{"formula": "reaction Rh(C2H4)2(acac)* → Rh(CH3C(O)CHC(CH2)O)(C2H4)2* + H* on Rh(211) precovered with 1.7 acac per nm²", "case": "1.78 nm² cell, acac: acetylacetonate", "xc": "harmonic transition-state theory on rev-vdW-DF2", "remark": "this method missed its lab check on clean surfaces' barriers; may be too fast, as any rise to the separated fragments isn't counted", "log10 of the rate constant of the forward reaction in s⁻¹ at 200 °C": 8.1, "log10 of the rate constant of the forward reaction in s⁻¹ at 300 °C": 9.0, "log10 of the rate constant of the forward reaction in s⁻¹ at 400 °C": 9.6}
{"formula": "α-cristobalite SiO₂(101) with a single-silanol density of 4.9 nm⁻²", "case": "band of the O-H stretch of OH bonded to Hf and Si (one mode per cell) at the reacting site after the step O-H* + HfCp(NMe2)3 → O-Hf(NMe2)3* + CpH, 1.6 nm² surface cell", "xc": "r²SCAN+rVV10", "remark": "not checked against measurements; the product may have lower forms", "infrared intensity per cell for polarization perpendicular to the surface [km/mol]": 7.8}
{"formula": "amorphous indium zinc oxide with an atomic In:Zn ratio of 1:2", "case": "Zn atom (with a share of the trapped electrons; neighbours O at 1.91 and 1.98 Å; nearest metal Zn at 2.46 Å; 1.92 Å from the defect) at an O vacancy holding one H (charge -1; as H on metal; the missing O was bonded to 5 Zn; nearest metals Zn at 1.8 Å, Zn at 1.9 Å, Zn at 2.1 Å, Zn at 2.2 Å and Zn at 2.3 Å)", "xc": "r²SCAN ΔSCF", "remark": "not checked against measurements; a learned potential made the glass; it may ionize in a larger cell; metals trap two of the electrons, and in HSE06 such forms are almost never as stable as charge +1; without the cell's charged background, about 0.2 eV higher per unit of positive charge", "Zn 2p XPS binding energy shift vs. the mean over Zn atoms in the defect-free film [eV]": -0.22}
{"formula": "Mg and Hf co-doped wurtzite AlN (16.7% and 16.7% of cation sites, respectively)", "case": "(0001) film, biaxial strain ε = 0%, one Al₃₂Mg₈Hf₈N₄₈ quasirandom cell, lowest-lying unconstrained +P to −P path found, 48 f.u.", "xc": "LDA", "remark": "not checked against measurements", "activation barrier for ferroelectric switching [meV per formula unit]": 64.8}
{"formula": "surface reaction SiH₂I₂* → SiHI₂* + H* over PtSi(011), Si-terminated, axes b < a < c, with a preadsorbed F density of 5.1 per nm²", "case": "supercell area of 1.58 nm²", "xc": "harmonic transition-state theory on RPBE//rev-vdW-DF2", "remark": "it may split as it lands; the reactant is unbound in this method, so this means little", "log10 of the rate constant of the forward reaction in s⁻¹ at 200 °C": 3.9, "log10 of the rate constant of the forward reaction in s⁻¹ at 300 °C": 5.4, "log10 of the rate constant of the forward reaction in s⁻¹ at 400 °C": 6.4}
{"formula": "α-Al₂O₃", "case": "hydrogen–calcium defect pair (Hᵢ–Ca_Al), charge +1, spin 1/2, about C1 symmetry, nucleus: Al with 6 O at 1.79 to 2.24 Å, 2.24 Å from the atom with the most spin", "xc": "PBEsol on HSE06 geometries", "quadrupole coupling constant C_Q(²⁷Al) [MHz]": -7.68, "net spin within the atom's Voronoi cell [electrons]": -0.002}
{"formula": "4H-SiC(0001̄):H surface", "case": "reaction CH4(g) + H* → CH3* + H2(g) (exchange with a surface group; the two bonds swap partners) at a surface C atom, cell area 0.98 nm²", "xc": "rev-vdW-DF2//r²SCAN+rVV10", "remark": "not checked against measurements", "binding energy of the reactant to the surface (negative if bound) [eV]": -0.12, "ΔE_rxn (separated reactants → separated products) [eV]": 0.67, "reaction energy ΔE from non-interacting reactants to adsorbed products, desorption not included [eV]": 0.62, "energy cost of releasing the product molecule from the surface into the gas phase [eV]": 0.05}
{"formula": "gaseous Ta(CH2SiMe3)Cl4⁺", "case": "doublet, cation of: tetrachloro(trimethylsilylmethyl)tantalum", "xc": "ωB97X-D3(BJ)", "remark": "the ion is at best metastable", "maximum Hirshfeld spin population on a single Cl atom": 0.06}
{"formula": "zinc-blende BP", "sg": "F4̄3m, #216", "case": "calcium-for-boron substitution", "xc": "r²SCAN with HSE06 band edges", "remark": "this method missed its lab check on levels", "zero-phonon line energy E_ZPL for capture of a hole by the defect with charge -1 [eV]": 1.54, "reorganisation energy λ for hole capture by a centre of charge -1 [eV]": 0.15, "average phonon energy for hole capture in charge state -1 [meV]": 53, "lower bound on the Huang–Rhys factor S for hole capture in charge state -1": 2.7, "classical barrier for nonradiative hole capture in charge state -1 [eV]": 3.36, "emission bandwidth at 300 K for hole capture by a center of charge -1 [eV]": 0.24}
{"formula": "freestanding (1̄11)-oriented monoclinic HfO₂ (P21/c) thin film with a thickness of 6 cation layers", "case": "(2×1) surface supercell, unpassivated, 2 Y_Hf + 1 V_O per 87 Å², dopants in the top cation layer", "xc": "r²SCAN on r²SCAN+rVV10 geometries", "remark": "not checked against measurements", "solution energy E_sol with respect to C-type Y₂O₃ and monoclinic HfO₂ [eV per Y]": -0.429, "ΔE_vac(doped) − ΔE_vac(undoped) with ΔE_vac taken as dopant-side face minus far face [eV]": -0.54}
{"formula": "surface step Si₃H₈* → SiH₃SiH₂* + SiH₃* on Si-terminated tetragonal WSi₂(112) with a preadsorbed CO coverage of 9.6 nm⁻²", "case": "supercell area of 1.24 nm²", "xc": "optB88-vdW//rev-vdW-DF2", "remark": "the same calculation in rev-vdW-DF2 missed its lab check on clean surfaces' barriers; the surface itself rearranges; the layer rearranges into a lower form than its reference; an adsorbed state may be short-lived; the layer has a lower arrangement that the search missed; counts from the reactant's rearranged layer; the search may have missed a lower arrangement of the layer; may include a further rebuilding of the surface; the layer is metastable; a lower path may have been missed; no saddle, and the path may rise further", "energy of the highest point on the proposed reaction path with respect to the isolated adsorbed products [eV]": 3.13}
{"formula": "As on Ga's site near the interface of HfO2 on GaAs(110)", "case": "7.1 Å into the GaAs from interface 2, the lower (110) face of GaAs against HfO2, at a site bonded to 4 As", "xc": "HISS", "remark": "one site in one model; a metastable level in HSE06; the same calculation in HSE06 missed its lab check", "defect transition level (-1/-2) above E_V of GaAs [eV]": 1.58}
{"formula": "cleavage of one Al–F bond in adsorbed Al(N(CH₃)₂)F₂ to give adsorbed Al(N(CH₃)₂)F and F on Al-terminated NiAl(100)", "xc": "r²SCAN+rVV10//rev-vdW-DF2", "remark": "this method puts whole depositions too far uphill", "reaction energy with each species adsorbed separately [eV]": 0.10}
{"formula": "prereaction complex for the ligand exchange GeCl(CH₃)₃(g) + Al(CH₃)₃(g) → Ge(CH₃)₄(g) + Al(CH₃)₂Cl(g)", "case": "S = 0", "xc": "ωB97X-D3(BJ)", "d(Al–Cl) for the bond formed by the reaction [angstrom]": 2.53, "Mayer bond order of the Al–Cl bond formed in the reaction": 0.34}
{"formula": "h-BN", "sg": "P63/mmc", "case": "B on N's site next to B on N's site, at the measured lattice, charge +1, spin 1/2, about Cs symmetry, nucleus: N with 3 B at 1.33 to 1.44 Å, 2.73 Å from the atom with the most spin", "xc": "HSE06", "smallest-magnitude principal value of the ¹⁴N hyperfine tensor [MHz]": -1.91, "¹⁴N A-tensor eigenvalue of intermediate magnitude [MHz]": -2.26, "largest-magnitude principal value of the ¹⁴N hyperfine tensor [MHz]": 13.5, "core-polarization contribution to the ¹⁴N isotropic hyperfine coupling constant [MHz]": -5.13}
{"formula": "1L PbSnS₂ (SnS-type, Sn/S upper sublayer, Pb/S lower sublayer) with a neutral 180° domain wall", "case": "wall begun between two rows, 2 walls / 10 cells", "xc": "PBEsol", "remark": "not checked against measurements; the walls overlap; the wall may be at a saddle, and functionals differ widely", "wall line energy γ_DW (negative values indicate a preference for stripes) [meV/Å]": 3.11, "maximum polar displacement between domain walls normalized to the single-domain value": 0.77}
{"formula": "amorphous In-Ga-Zn oxide (In:Ga:Zn = 3:1:2)", "case": "O atom (bonded to 3 In and 1 Zn; 3.85 Å from the defect) at an O vacancy holding one H (charge -1; as H on metal; the missing O was bonded to 3 In and 1 Ga; nearest metals In at 2.0 Å, Ga at 2.1 Å, In at 2.2 Å, In at 2.2 Å and Zn at 3.3 Å)", "xc": "r2SCAN", "remark": "not checked against measurements; a learned potential made the glass; it may ionize in a larger cell; metals trap two of the electrons, and in HSE06 such forms are almost never as stable as charge +1; without the cell's charged background, about 0.2 eV higher per unit of positive charge; with the core hole its sign may differ", "O 1s binding energy shift in the initial-state approximation, relative to the O mean in the pristine film [eV]": -0.52, "initial-state contribution to the O 1s binding energy shift, referenced to the same atom with no defect present [eV]": -0.32}
{"formula": "gas-phase reaction W(CO)5(PF3) → W(CO)4(PF3) + CO", "xc": "a collision-limit estimate on CCSD(T)//PBE0-D3(BJ)", "remark": "not checked against measurements", "upper limit of log10 k∞ (k∞ in s⁻¹) at 200 °C": -2.2, "upper limit of log10 k∞ (k∞ in s⁻¹) at 300 °C": 1.4, "upper limit of log10 k∞ (k∞ in s⁻¹) at 400 °C": 3.9}
{"formula": "reaction SiH₃CH₃* → CH₃* + SiH₃* on Co/Si-terminated CoSi(100) precovered with 1.9 (Cp) per nm²", "case": "supercell area of 1.56 nm²", "xc": "rev-vdW-DF2", "remark": "this method missed its lab check on clean surfaces' barriers", "reverse barrier referenced to the products adsorbed separately [eV]": 1.14, "apparent activation barrier, referenced to the gas-phase reactant [eV]": -0.16}
{"formula": "hydroxylated m-ZrO₂(1̄11) (4.5 bridging OH/nm²) after adsorption of 0.8 HCl/nm²", "case": "reaction HCl(g) → HCl(surface, split or whole), 1.33 nm² supercell", "xc": "rev-vdW-DF2//r²SCAN+rVV10", "remark": "not checked against measurements; a rebuilt layer, which a real surface needn't reach", "mean ΔE_rxn from zero up to this coverage [eV]": -1.71}
{"formula": "amorphous indium zinc oxide with an atomic In:Zn ratio of 2:1", "case": "O atom (bonded to 2 In and 2 Zn; 3.71 Å from the defect) at an O vacancy holding one H (charge +1; as H on metal; the missing O was bonded to 3 In and 1 Zn; nearest metals In at 2.1 Å, In at 2.2 Å, In at 2.5 Å, Zn at 2.7 Å and In at 3.6 Å)", "xc": "r2SCAN", "remark": "such values missed their lab check; a learned potential made the glass; includes a lasting rearrangement of the glass", "C_Q(¹⁷O) [MHz]": -2.99, "asymmetry parameter η of the electric field gradient tensor": 0.57}
{"formula": "GaP", "case": "manganese-for-gallium substitution, charge 0, spin 2, about C3v symmetry, nucleus: P with 3 Ga at 2.35 to 2.37 Å and 1 Mn at 2.42 Å, 2.42 Å from the atom with the most spin", "xc": "HSE06", "remark": "rough, as it's sensitive to the k-mesh; the isotropic part lacks core polarization", "³¹P isotropic hyperfine interaction a_iso [MHz]": -22.1, "dipolar ³¹P hyperfine coupling T (A∥ = A_iso + 2T) [MHz]": -19.1}
{"formula": "hexagonal Ti₅Si₃", "sg": "P6₃/mcm, #193", "case": "vacancy-mediated germanium diffusion, starting from an Ge_Ti–V_Ti pair, whose minimum-energy arrangement puts Ge on the Si sublattice", "xc": "PBEsol on r²SCAN geometries", "remark": "not checked against measurements; the host rearranges differently round the pair and the lone vacancy", "impurity–vacancy binding energy (positive if attractive) [eV]": 0.37}
{"formula": "gaseous CF3CF=CHF", "case": "name: (Z)-1,2,3,3,3-pentafluoropropene", "xc": "binary-encounter-Bethe (BEB) theory on G0W0 levels//ωB97X-D3(BJ)", "remark": "not checked against measurements", "total electron impact ionisation cross-section at 100 eV [Å²]": 10.7, "total electron impact ionisation cross-section at 200 eV [Å²]": 9.78, "total electron impact ionisation cross-section at 500 eV [Å²]": 6.46, "total electron impact ionisation cross-section at 1000 eV [Å²]": 4.11}